First-principles data

- wurtzite magnesia (P6₃mc, no. 186), O-site N (N_O), 4.17% N: r2SCAN length of lattice vector a 3.309 Å, cell parameter along the c axis 4.993 Å, average distance from the impurity site to the 4 nearest atoms 2.052 Å, relative variation of the volume per atom 0.415 %
- CsGeBrI₂ (Pmm2, no. 25), I-site Se (Se_I) (site 1 of 3), 25% Se: PBE+D3 computed electronic gap between occupied and empty levels 0.000 eV
- MnSn2 (I4/mcm), (101) surface, 4.1 Å film: r2SCAN computed energy gap 0.00 eV
- MgCdZn2O4 (P3m1): MACE-MPA-0 (machine-learned potential) V/N 13.4 Å3/atom